Calculated properties

* ZrPtSi (space group Pnma), neutral N_{i} center, 24-atom cell: GGA-PBE calculated HOMO-LUMO energy gap ΔEHL 0.000 eV
* SnSb2Te4, Ga_{Sn} center in a sheet, 1 in 4: DFT-LDA (remark: doubtful) substitution energy E_sub 0.56 eV
* In2O3 (space group C2/c), (001) surface, 10.6 Å film: GGA-PBEsol ⟨dNN⟩ 2.045 angstrom, film thickness (nucleus to nucleus) 9.529 angstrom, shortest nearest-neighbor distance 1.935 angstrom
* In3Al2N5 (space group Cm): GGA-PBEsol hole effective mass mh* harmonically averaged over directions 0.876 m_0
* MgLiBi (space group F-43m), (110) surface, 6.9 Å film: PET-OMat-S (machine-learned potential) specific surface energy 0.41 J m-2
* gallium(III) nitride (GaN), (10-10)-oriented surface, 11.2 Å film: GGA-PBE specific surface energy 1.56 J m-2
* Mo4SeTe7 (space group P3m1), I_{Te} center (site 3 of 7), 1 in 21: DFT-LDA (remark: doubtful: the moment doesn't fit the electron count, so bands are partly filled on this k-mesh) total spin magnetic moment of the cell 0.520 Bohr magnetons, highest spin magnetic moment among all atomic sites 0.127 Bohr magnetons
* 2H-indium(III) arsenide, neutral V_{In} center, under -3% of biaxial strain in the (0001) plane, 36-atom cell, In-rich: GGA-PBE (remark: doubtful) E_form 2.52 eV
* WMoS3Se (space group Cm), 2D form, 1 layer: HSE06@PBE calculated bandgap energy 2.26 eV
* hafnium dioxide (HfO2), (100) surface slab, about 9 Å thick: GGA-PBEsol IP 5.11 eV
* α-thorium disilicide, La_{Th} center, 25% La: r²SCAN density of states within about 0.4 eV of the Fermi energy 0.593 states/eV per atom
* Ir4Pd (space group C2/m), (100) surface, 4.0 Å film: GGA-PBE electron work function 5.22 eV
* Ge4S2SeTe, neutral Ge_{Te} center in a sheet, 32-atom cell: WC calculated width of the largest electronic gap close to EF 0.639 eV, calculated HOMO-LUMO energy gap ΔEHL 0.000 eV
* dyscrasite (Ag3Sb) (space group Pmm2), Mg_{Ag} center (site 3 of 3), 8.33% Mg: GGA-PBEsol density of states within about 0.4 eV of the Fermi energy 0.294 states/eV per atom
* Hf2V2GeSi (space group P4mm), Mo substituting for V, 1 in 8: r²SCAN (remark: doubtful: it includes the strain energy of another functional's geometry) substitution energy E_sub 0.20 eV
* (001) TaW2 surface (space group Fmmm), 6.8 Å film: r²SCAN electron work function 4.96 eV
* (100) Co2GeSi surface (space group P21), 8.9 Å film: GGA-PBE (remark: doubtful: it includes the strain energy of another functional's geometry) specific surface energy 1.36 J m-2
* TiMoS3Se (space group P3m1), neutral Se_{Mo} center, 24-atom cell, from the pure elements: r2SCAN+D3(BJ) E_form 5.82 eV
* Ba2CaB2O6 (space group C2/m), (100) surface, 4.2 Å film: HSE06@PBE IP 4.92 eV
* hafnium disulphide (HfS2), Sb_{S} center in a sheet, 7.14% Sb: GGA-PBEsol (remark: doubtful: the moment doesn't fit the electron count, so bands are partly filled on this k-mesh) total spin magnetic moment of the cell 0.555 Bohr magnetons, highest spin magnetic moment among all atomic sites 0.122 Bohr magnetons
* Ga7P4As3 (space group R3), neutral P_{i} center, 42-atom cell, from the pure elements: DFT-LDA (remark: doubtful: it includes the strain energy of another functional's geometry) E_form 3.19 eV
* antimony selenoiodide (SbSeI) (space group Pnma), S_{I} center, 1 in 8: r2SCAN+D4 total spin magnetic moment of the cell 1 Bohr magnetons, highest spin magnetic moment among all atomic sites 0.169 Bohr magnetons
* Cd2Zn2S3Se (space group Pm): r²SCAN formation energy from the elements -0.84 eV atom⁻¹
* 2H-tungsten telluride, 2D form, 4 layers: rev-vdW-DF2 electron effective mass 0.44 m_0
* 1T-tantalum diselenide, 2D form, 2 layers: optB88-vdW cleavage energy 0.45 J m-2
* MgZnSe2 (space group R3m): MACE-MPA-0 (machine-learned potential) lowest optical phonon frequency at Γ (imaginary shown as negative) 52.50 cm⁻¹
* cesium silver indium chloride double perovskite (space group Fm-3m): PET-MAD-S 1.6 (machine-learned potential) formation energy from the elements -1.69 eV atom⁻¹
* (100) TaNbN surface (space group P4/nmm), 6.3 Å film: r²SCAN density of states within about 0.2 eV of the Fermi energy 0.680 states/eV per atom
* (100) Sr2ScVO6 surface (space group I4/m), 5.5 Å film: SevenNet-l3i5 (machine-learned potential) specific surface energy 0.70 J m-2
* L11 NiCu: GGA-PBEsol a-axis lattice constant 2.471 angstrom, c-axis lattice parameter 12.20 angstrom
* (001) CdBiS2Cl surface (space group Pnma), 18.8 Å film: DFT-LDA electron affinity (EA) 4.38 eV
* sodium yttrium fluoride (NaYF4) (space group R-3m), (11-20)-oriented surface, 5.9 Å film: GGA-PBE specific surface energy 0.46 J m-2